Calculations on gaseous In(allyl)2⁻ (singlet, anion of: bis(allyl)indium) with ωB97X-D3(BJ) yield a zero-point energy of 3.712 eV.
Calculations on an isolated pair of neutral Nb and Rh atoms (lowest electronic state found, the interaction energy over the bare nuclei's repulsion) with scalar-relativistic r2SCAN (remark: not checked against measurements) yield a screening function at an interatomic distance of 0.7 Å of 0.0237, a screening function at an interatomic distance of 0.8 Å of 0.0159, a screening function at an interatomic distance of 0.9 Å of 0.0104, a screening function at an interatomic distance of 1 Å of 0.00686, a screening function at an interatomic distance of 1.1 Å of 0.00450 and a screening function at an interatomic distance of 1.2 Å of 0.00291.
Calculations on HF-adsorbed bixbyite In2O3(111) (1.7 HF/nm², initially bare) (1.78 nm² cell) with r2SCAN+rVV10 yield a broken back-bond count per simulation cell of 0.0.
Calculations on gaseous W2Cl8O2 in the saturated vapor over solid WOCl4 (chain structure, space group I4, 1 formula unit per primitive cell) with rev-vdW-DF2 (remark: this method missed its lab check on differences between like compounds; melting and decomposition are ignored; this functional's sublimation energies depend on the pseudopotentials) yield an equilibrium mole fraction at the temperature corresponding to a vapor pressure of 1 mmHg of 7e-06.
With ωB97M-V//ωB97X-D3(BJ), we obtain for the gas-phase oxidative addition Mo(C6H6)(CO)2 + SiH4 → MoH(C6H6)(SiH3)(CO)2 (remark: this method missed its lab check on transition metals' reaction enthalpies; the bond is only partly broken in the product) an enthalpy of reaction at 298 K of -128.8 kJ/mol, a ΔG_rxn (100 °C, 1 bar) of -73.8 kJ/mol, a ΔG_rxn (200 °C, 1 bar) of -59.0 kJ/mol, a ΔG_rxn (300 °C, 1 bar) of -44.3 kJ/mol and a ΔG_rxn (400 °C, 1 bar) of -29.8 kJ/mol.
Calculations on an O atom (bonded to 2 In and 2 Zn at 1.98 to 2.23 Å) in amorphous InGaZnO4 (defect-free, quenched sample 6) with LAK on r2SCAN geometries (remark: such values missed their lab check; a learned potential made the glass) yield a ¹⁷O NMR quadrupolar coupling parameter C_Q of -1.67 MHz.
Calculations on the gas-phase dissociative electron attachment e⁻ + GeMe3(NEt2) → GeMe3 + NEt2⁻ with ωB97M-V//ωB97X-D3(BJ) (remark: not checked against measurements) yield a thermodynamic threshold (T = 0 K) of 2.52 eV.
With one-shot HSE06 on r2SCAN+rVV10 orbitals and geometries, we obtain for an isolated TiO2(001) slab of 5 cation planes built from the α-PbO2-like Pbcn phase (indexed on a 4.5 × 5.5 × 4.9 Å cell, bare) (remark: not checked against measurements; one-shot gaps come out too wide in this compound; the k-mesh can miss a band edge) an Eea relative to the bulk conduction-band edge (mean of both sides) of 3.40 eV.
Calculations on the etch step *Hf + *OH + HF(g) + HF(g) → *Hf-F + HF(g) + H2O(g) (HF turning OH into H2O, with a second HF as the proton's relay) on hydroxylated (-111) surface of monoclinic HfO2, with 2.3 terminal OH, 2.3 bridging OH and 2.3 H2O per nm² (1.31 nm² cell) with RPBE//r2SCAN+rVV10 (remark: not checked against measurements; a barrierless path may exist; a better way to the gas may need less; a higher saddle may lie on the way; a lower path may exist; the saddle covers only a later part of the step) yield a max_(i<j) (Ej − Ei) along the reaction path, including desorption of 1.00 eV.
Calculations on orthorhombic LiIrB (Fddd, #70) (r2SCAN structure, axes a < b < c) with LAK + Boltzmann transport with a constant mean free path (remark: the same calculation in r2SCAN missed its lab check) yield a nH(295 K) from the magnitude of the mean Hall coefficient of 1.74 ×10²² cm⁻³ and a Hall mobility at 295 K divided by the mean free path in nm of 0.648 cm²/Vs.
With harmonic transition-state theory on RPBE//rev-vdW-DF2, we obtain for CH3CO(ads) → CH3C(ads) + O(ads) on the Mo(321) surface a lg(k_fwd/s⁻¹) at 200 °C of 10.0, a lg(k_fwd/s⁻¹) at 300 °C of 10.5, a lg(k_fwd/s⁻¹) at 400 °C of 10.9 and a log10 of the reverse rate constant in s⁻¹ at 300 °C, per site at unit coverages of -0.3.
Calculations on interstitial oxygen in amorphous indium gallium zinc oxide (In:Ga:Zn = 2:3:1) (at a site where it rests at charge 0 as a peroxide ion, with O bonded to In at 2.16 Å, In at 2.26 Å, and O bonded to In at 2.16 Å, In at 2.24 Å) with HISS (remark: a learned potential made the glass; not checked against measurements, and a related check on crystals missed; a single hole may be bound too weakly; one site in one model) yield a defect correlation energy U_eff of -0.37 eV.
With PBE0-D3(BJ) on r2SCAN+rVV10 geometries, we obtain for the reaction Si-H + H2O → Si-OH + H2 of one molecule with one Si-H bond in a-SiCN:H (21 at.% H, Si46N32C26H28) (at one 1.46 Å bond picked as typical, with the attacked Si bonded to 1 H and 3 N, and the leaving H to 1 Si) (remark: barely checked against measurements; the glass is a bond-switching model; other bonds change too; this glass's gap and easiest reactions may be those of defects; probably about 0.2 eV too low, to judge by coupled cluster on molecules) an ETS − E(lowest state of the molecule beside the bond) of 2.17 eV.
Calculations on Si dangling bond back-bonded to two N and one O near the Si2N2O/Si(001) interface (3.4 Å into the amorphous Si2N2O from interface 2, total charge 0, reaction: Si-H + H′2 → Si-H′ + HH′) with r2SCAN+rVV10 (remark: one path at one site in one model; not checked against measurements) yield an energy of the initial state with respect to a lone neutral passivated site and a free H2 molecule of 0.20 eV, a transition-state energy ETS referenced to the isolated neutral passivated dangling bond and H2(g) of 2.51 eV and an EFS relative to isolated neutral passivated site + H2(g) of 0.20 eV.
With a collision-limit estimate on ωB97M-V//PBE0-D3(BJ), we obtain for the gas-phase reaction TaF4Cl → TaF4 + Cl (remark: not checked against measurements) a log10 of an upper bound on the high-pressure rate constant in s⁻¹ at 200 °C of -28.3, a log10 of an upper bound on the high-pressure rate constant in s⁻¹ at 300 °C of -20.4 and a log10 of an upper bound on the high-pressure rate constant in s⁻¹ at 400 °C of -14.8.
Calculations on SOCl2 on H-precovered Ru(0001) at one monolayer, H in fcc hollows (coverage 0.99 per nm², intact) with r2SCAN+rVV10 yield an E_def(surface) of 0.01 eV, an adsorbate deformation energy of 0.00 eV, an interaction energy of adsorbate and substrate frozen in their adsorbed geometries of -0.41 eV, an E_ads,nl (nonlocal dispersion part of the adsorption energy) of -0.31 eV, a ΔZPE of adsorption of 0.01 eV and a highest harmonic vibrational frequency of the adsorbate of 1262 cm-1.